Computed values

a-HfO2 slab with 6.7 surface OH per nm², reaction C6H15Si* + H2O → C6H16OSi + H* at a full inhibitor layer of butyl(dimethylamino)dimethylsilane (bound by SiMe2(nBu)(NMe2) + H* → SiC6H15* + C2H7N; 2.5 per nm²), 1.19 nm² surface unit cell, gas-phase pressure of 10 Pa
functional: transition-state theory on optB88-vdW//r²SCAN+rVV10
remark: r2SCAN+rVV10 missed its lab check on layers' densities and losses; one patch of a glass that a learned potential made; other bonds change too; the loss may only thin the layer; the saddle may be that of another motion; with estimated vibrations
log10 of the net rate per site in s⁻¹, ignoring competing reactions (150 °C): -7.2
log10 of the net rate per site in s⁻¹, ignoring competing reactions (250 °C): -4.2
log10 of the net rate per site in s⁻¹, ignoring competing reactions (350 °C): -2.3
log10 of the net rate per site in s⁻¹, ignoring competing reactions (450 °C): -1.1

SiOCH, modeled as methylated amorphous SiO2 with 2.8 Si-CH3 and 1.4 OH per nm², reaction O-H* + SiH(NMe2)3 → O-SiH(NMe2)2* + HNMe2 (SiH(NMe2)3 = tris(dimethylamino)silane), cell footprint 1.45 nm²
functional: optB88-vdW//r²SCAN+rVV10
remark: not checked against measurements; one patch of a glass that a learned potential made; the slab may have a lower form
reaction energy (from the separated reactants to the adsorbed products): -1.61 eV
desorption energy of the gaseous product: 0.49 eV

clean (100) surface of TiN, reaction [C4H9S]* + InCp → C5H5* + [C4H9S]In (InCp = (cyclopentadienyl)indium) at a full inhibitor layer of butanethiol (bound by BuSH → C4H9S* + ½ H2; 5.6 per nm²), 1.78 nm² surface unit cell, gas-phase pressure of 10 Pa
functional: transition-state theory on optB88-vdW//r²SCAN+rVV10
remark: not checked against measurements; from a constrained structure, not a true saddle; the final products' energy is unknown; the reference layer relaxed to a lower form; with estimated vibrations
log10 of the net rate per site in s⁻¹, ignoring competing reactions (150 °C): -40.6
log10 of the net rate per site in s⁻¹, ignoring competing reactions (250 °C): -32.7
log10 of the net rate per site in s⁻¹, ignoring competing reactions (350 °C): -27.4

Cl(0.5 ML, fourfold hollow)/Cu(100) in a c(2×2) structure, reaction Ru(tmm)(CO)3 → C7H5O3Ru* + H* (by C-H scission, on the surface's metal atoms; Ru(tmm)(CO)3 = tricarbonyl(trimethylenemethane)ruthenium), 1.01 nm² surface unit cell, gas-phase pressure of 10 Pa
functional: transition-state theory on rev-vdW-DF2//r²SCAN+rVV10
remark: this method missed its lab check on sticking probabilities; a higher saddle may lie on the way; assumes that the H is carried off; with estimated vibrations
log10 of the net rate per site in s⁻¹, ignoring competing reactions (150 °C): -26.9
log10 of the net rate per site in s⁻¹, ignoring competing reactions (250 °C): -21.9
log10 of the net rate per site in s⁻¹, ignoring competing reactions (350 °C): -18.5
log10 of the net rate per site in s⁻¹, ignoring competing reactions (450 °C): -16.0

clean (110) surface of tungsten, reaction [C5H14NSi]* + Si(OH)(OtBu)3 → OH* + [C5H14NSi]Si(OtBu)3* (Si(OH)(OtBu)3 = tris(tert-butoxy)(hydroxy)silane) at a full inhibitor layer of (dimethylamino)trimethylsilane (bound by SiMe3(NMe2) → SiC5H14N* + ½ H2; 2.0 per nm²), 1.48 nm² surface unit cell, gas-phase pressure of 10 Pa
functional: transition-state theory on optB88-vdW//r²SCAN+rVV10
remark: not checked against measurements; from a constrained structure, not a true saddle; with estimated vibrations
log10 of the rate constant of the reaction from the adsorbed state in s⁻¹ (250 °C): -31.2

clean (0001) surface of ruthenium, reaction Ru(tmm)(CO)3 → Ru(tmm)(CO)2* + CO* (Ru(tmm)(CO)3 = tricarbonyl(trimethylenemethane)ruthenium) at a full inhibitor layer of pinacolborane (bound by HBpin → BC6H12O2* + ½ H2; 2.5 per nm²), less one molecule per cell,, cell footprint 1.57 nm²
functional: rev-vdW-DF2//r²SCAN+rVV10
remark: not checked against measurements; from a constrained structure, not a true saddle
transition-state energy (relative to the separated reactants): -3.48 eV
activation barrier (from the adsorbed state): -0.04 eV
shift of the transition-state energy by the inhibitor (inhibited less uninhibited surface, each at its best site): -0.14 eV